First-principles data

We ran DD-PBE0 on HSE06 geometries on a defect pair of hafnium incorporated on the aluminum sublattice and lanthanum incorporated on the aluminum sublattice in alpha-Al2O3 (R-3c) (charge +2, spin 1/2, about C1 symmetry, nucleus: La with 11 O at 2.13 to 3.06 Å, part of the defect, 4.13 Å from the atom with the most spin) (remark: the isotropic part lacks core polarization) and found that its isotropic part of the ¹³⁹La hyperfine tensor is 57.5 MHz and its b(¹³⁹La) (A∥ = a_iso + 2b) is 43.1 MHz.
When an O atom (neighbours Zn at 1.91 Å (which has 4 O), In at 2.11 Å (5 O), In at 2.14 Å (5 O); 2.6 Å from the defect) at an O vacancy holding two H (charge 0; as two H on metals; the missing O was bonded to 4 Zn; nearest metals Zn at 1.7 Å, Zn at 2.0 Å, Zn at 2.1 Å, Zn at 2.6 Å and In at 3.1 Å) in amorphous indium-zinc oxide (1:5 In:Zn) is calculated with r²SCAN ΔSCF (remark: not checked against measurements; a learned potential made the glass), the O 1s core-level shift (CLS) from the mean O binding energy in the pristine film is 0.13 eV.
We ran LC-ωPBE-D3(BJ)/SMD//B3LYP-D4 on the aqueous cleavage of the Si-O bond of the silicon oxynitride cluster model Si(NH2)(OH)2-OSiH3 by OH⁻ with N(CH3)4⁺ (1 M pre-complexed etchant, +3 explicit H2O, associative route) (remark: this method missed its lab check) and found that its Gibbs free energy change at 25 °C on going from the separated reactants to transition state 4 (breaking of the Si-O bond) is 32.0 kJ/mol and its ΔG of the product complex vs. separated reactants (25 °C) is -10.9 kJ/mol.
We ran r²SCAN+rVV10 on the reaction AsH* → As* + H* (decomposition of an adsorbed fragment; the group's H moves to a surface Si atom that is two bonds from its site) bridging the two atoms of one dimer (Si and Si) on otherwise clean Si0.5Ge0.5(001)-(2×1) coherently strained to Si (−2.0% strain) (periodic surface cell, 2.36 nm²) (remark: one random arrangement of the alloy) and found that its new H-Si bond length in the product is 1.49 Å.